Simulation summary

Q: What does DFT (r2SCAN) give for TiGeO₄ (Cmcm, #63)?
A: The mean atomic volume is 11.6 Å³/atom.

Q: What does DFT (r2SCAN) give for Mg₂ZnS₃ (Cmc2₁, #36)?
A: The mean atomic volume is 21.6 Å³/atom.

Task: estimate the DFT (r2SCAN) result for NaMn₅Ir₄As (P4/nmm, #129).
Answer: mean atomic volume 15.1 Å³/atom

Q: What does DFT (r2SCAN) give for Ca₃Ta₄O₁₂F₂ (R3̄m, #166)?
A: The mean atomic volume is 13.5 Å³/atom.

Task: estimate the HSEsol result for Ca₅Ag₁₂CdTe₁₂ (P3̄1m, #162).
Answer: mean atomic volume 26.4 Å³/atom

Task: estimate the DFT (r2SCAN) result for Mg₂Sn₃O₈ (P6₃mc, #186).
Answer: mean atomic volume 12.1 Å³/atom

Task: estimate the rev-vdW-DF2 result for CaAc₂ZrTe₆ (P2₁/c, #14).
Answer: mean atomic volume 34.3 Å³/atom

Q: What does DFT (r2SCAN) give for Mn₅Fe₂ (C2/c, #15)?
A: The mean atomic volume is 13.3 Å³/atom.